DFT results

compound; symmetry; system; method; workfunction [eV]
Ta-Mo-Ga-Sn compound Ta₈MoGa₂Sn; C2/c; (11-4)-oriented surface; r2SCAN; 4.05
Nd₃WCr₂B₁₂ (neodymium tungsten chromium boride); Cmmm; (223)-oriented surface; r2SCAN; 3.73
Mg₄Ag₃AuSb₄ (magnesium silver gold antimonide); I-4c2; (001)-oriented surface; r2SCAN+rVV10; 4.20
HfMo; Pm-3m; (310) surface; r2SCAN; 3.64
Ti₄NbC₃N₂ (31-2) surface; C2/m; -; r2SCAN; 3.38
LaAl₂Si₂ (lanthanum aluminum silicide); P-3m1; (0001)-oriented surface; r2SCAN; 4.31
LiMg4HgSi; P4/mmm; (101) surface; r2SCAN; 3.16
Sr-La compound Sr₂La; P4/nmm; (110)-oriented surface; r2SCAN; 2.66